Formula; System; Method; Result
polar o-ZrO2 with 3.12% of the cations replaced by Ba and 1.56% of the O sites left vacant as compensation; (001) layer biaxially strained by +3%, one Zr31BaO63 quasirandom cell, no configurational averaging; r²SCAN+rVV10; "mean atomic charge of Ba from Bader analysis 1.54 e; mean atomic charge of Zr from Bader analysis 2.68 e; mean atomic charge of O from Bader analysis -1.35 e"
polar o-HfO2 with 3.12% of the cations replaced by Ba and 1.56% of the O sites left vacant as compensation; (111) layer biaxially strained by -3%, one Hf31BaO63 quasirandom cell, no configurational averaging; r²SCAN+rVV10; "mean atomic charge of Ba from Bader analysis 1.51 e; mean atomic charge of Hf from Bader analysis 2.72 e; mean atomic charge of O from Bader analysis -1.36 e"